DFT results

Task: estimate the DFT (PBEsol) result for AgCaPd (Imma).
Answer: volume per atom 20 Å3/atom

Task: estimate the DFT (r2SCAN) result for the point defect In$_\text{Zn}$ in CuHf$_3$Pd$_2$Zn$_3$ (P$\bar{6}$2m) (dopant: In, 16.7%).
Answer: unit-cell edge length a 7.281 Å, lattice constant c 3.291 Å, average bond length at the dopant site (4 nearest neighbors) 2.711 Å and lattice volume change on a per-atom basis 2.098 %